First-principles data

r2SCAN on r2SCAN+rVV10 geometries run on free-standing ZrO2 slab (parent phase: monoclinic P21/c, orientation: (010), cation layers: 6), relaxed in-plane lattice parameters, as-cut surface areas, clean surfaces (remark: not checked against measurements) finished: surface energy per unit area (mean of both faces) = 1.4 J m-2, E_rel (reference: bulk monoclinic P21/c) = 377.1 meV per cation, magnitude of the vacuum-level step across the film = 0.00 eV
r2SCAN+rVV10 run on unsupported 12-cation-layer Hf0.5Zr0.5O2 (112) slab cleaved from the tetragonal P42/nmc phase, indices based on a 3.6 × 3.6 × 5.2 Å unit cell, layered Hf/Zr ordering, bare surfaces (remark: not checked against measurements; it may have no barrier to the lower form; only metastable) finished: surface energy per unit area (mean of both faces) = 1.9 J m-2, E_rel (reference: bulk monoclinic P21/c) = 464.2 meV per cation, energy relative to the most stable structure found for this film = 48 meV per cation, magnitude of the vacuum-level step across the film = 0.00 eV
r2SCAN on r2SCAN+rVV10 geometries run on free-standing HfO2 slab (parent phase: monoclinic P21/c, orientation: (111), cation layers: 5), NH-for-O exchange at a coverage of 4 per 49 Å² on each surface (remark: not checked against measurements) finished: surface energy per unit area (mean of both faces, relative to the crystal and free NH3 and H2O at 0 K) = 2.9 J m-2, E_rel w.r.t. bulk monoclinic P21/c, NH3(g) and H2O(g) at 0 K = 891.2 meV per cation, E(products) − E(reactants) per O replaced by NH when the bare slab reacts with NH3 and liberates H2O = 1.100 eV